Computed values

Within DFT (LDA), BiSeCl (bismuth selenochloride) [Pnma] (remark: doubtful: it includes the strain energy of another functional's geometry) is found to have a formation energy from the elements of -0.72 eV per atom.
LaPtBi (lanthanum platinum bismuthide) [P6₃mc] was studied in DFT-HSE06 (remark: doubtful: it includes the strain energy of another functional's geometry), where its formation energy from the elements equals -1.17 eV per atom.
Within WC, pyrite-type zinc diselenide (remark: doubtful: it includes the strain energy of another functional's geometry) is found to have a formation energy from the elements of -0.34 eV per atom.
Ba2 Ir1 Ni1 Zn6 [R-3m] was studied in PET-OMat-S (machine-learned potential), where its formation energy from the elements equals -0.29 eV per atom.
AsTeS2 [P1] was studied in PET-OMat-S+D3(BJ) (machine-learned potential) (remark: doubtful: it relaxed to a cell whose proportions differ from the given one's by over 8%), where its formation energy from the elements equals -0.08 eV per atom.
In experiments on AgNO3 (Pbca), the formation enthalpy is -123.1 kJ/mol (298 K). AgNO₃ (silver(I) nitrate) [P2₁2₁2] was studied in MACE-MPA-0+D3(BJ) (machine-learned potential) (remark: doubtful: it relaxed to a cell whose proportions differ from the given one's by over 8%), where its formation energy from the elements equals -0.44 eV per atom.
Within DFT-HSE06, Ag1 Au1 Ba1 Mg1 [R3m] (remark: doubtful: it includes the strain energy of another functional's geometry) is found to have a formation energy from the elements of -0.45 eV per atom.
Pt3 Ta1 Ti4 [Cmmm] was studied in LAK (remark: doubtful: it includes the strain energy of another functional's geometry), where its formation energy from the elements equals -0.69 eV per atom.
Ga1 Hf2 Sb2 Zr4 [Amm2] was studied in DFT-r2SCAN, where its formation energy from the elements equals -0.72 eV per atom.
Al3 As1 B4 N6 [R3m] was studied in SOGGA11 (remark: doubtful: it includes the strain energy of another functional's geometry), where its formation energy from the elements equals -0.66 eV per atom.
Mo1 Re1 S4 [Pc] was studied in DFT-r2SCAN (remark: doubtful: it includes the strain energy of another functional's geometry), where its formation energy from the elements equals -0.66 eV per atom.
Pt1 S7 Sn3 Te1 [R3m] was studied in SevenNet-0 (machine-learned potential), where its formation energy from the elements equals -0.32 eV per atom.